DFT results

- Sb2SSe2 (space group R3m): TASK hole conductivity effective mass (directional harmonic mean) 0.833 mₑ
- MgSc2Zn (space group P4/mmm): PET-OMAD-S (machine-learned potential) lowest optical-branch frequency at the BZ center (negative for an imaginary mode) 150.0 cm-1
- HfNb5Mn4Ru2 (space group I4mm), closely spaced dopants: HSEsol electronic DOS in a window of about ±0.4 eV centered on the Fermi energy 0.275 states/eV per atom
- Pb4AsI5 (space group P-1): HSE06 calculated largest Eg near the Fermi energy 1.247 eV, calculated energy separation between the highest filled and lowest empty states 1.247 eV
- YCu4Al2 (space group I4/mmm), (101) slab, 7.9 Å slab: r2SCAN mean nearest-neighbour distance 2.492 Å, z_max − z_min of the slab's atomic positions 6.190 Å, shortest interatomic contact 2.362 Å
- ScOF (space group P41212), sulfur replacing oxygen (S_O), 1 out of 16: PBEsol (remark: doubtful: the cell isn't fully relaxed) substitution energy E_sub 4.09 eV
- Hg2Zn4SeTe5 (space group P3m1), gold replacing zinc (Au_Zn) (site 1 of 4), 1 out of 12: PBEsol substitution energy E_sub 1.16 eV
- kesterite-type Cu2ZnGeTe4, silver replacing zinc (Ag_Zn), 1 out of 5: HSE06 (remark: doubtful: it includes the strain energy of another functional's geometry) substitution energy E_sub 1.19 eV